| Crystal | Space group | Method | Average distance from As to its 11 nearest neighbors [angstrom] |
|---|---|---|---|
| ordered Rb₂K₄Sb₀.₅As₀.₅Bi | Imm2 | HSE | 3.791 |